DFT results

Formula, Symmetry, System, Method, Energy of formation [eV/atom], experiment
CaFe2O4 (calcium ferrite), "Cc, No. 9", -, DFT (PBE), -1.82, CaFe2O4 (Pnma): formation enthalpy -363.37 kcal/mol (298 K)
ZnRh2Te4, "C2/m, No. 12", non-spin-polarized, DFT (r2SCAN), -0.40, -